Calculated properties

| crystal | symmetry | theory | distance to the next valence band [eV] |
|---|---|---|---|
| ThFr2O3 | C2/m | r2SCAN | 0.00 |
| AcTl5Se4 | C2/m | r2SCAN+rVV10 | 0.27 |
| NbKF6 | P4_2/mcm | r2SCAN | 0.00 |
| BiY3Se6 | P2_1/m | r2SCAN+rVV10 | 0.07 |
| TlBF5 | P-1 | r2SCAN | 1.47 |
| Mg(ClO4)2·2H2O | C2/m | r2SCAN+rVV10 | 0.00 |
| Rh3PdK3O8 | R-3m | r2SCAN | 0.13 |
| NaAgSnCl4 | Imma | r2SCAN+rVV10 | 0.00 |
| SnTl2O3 | Pnma | r2SCAN | 0.00 |
| N2H8PaF7 | P2_1/c | r2SCAN+rVV10 | 0.00 |
| ZnHo2BaO5 | Pnma | r2SCAN | 0.00 |
| CaLaAgTe3 | P21/m | r2SCAN+rVV10 | 0.14 |
| Ti4La4BaO15 | P-3c1 | r2SCAN | 0.00 |
| Ag3Rb2FrP2 | R-3m | r2SCAN+rVV10 | 0.00 |
| Bi2YNa3S6 | C2/m | r2SCAN | 0.45 |
| CsC2N5 | C2/c | r2SCAN | 0.10 |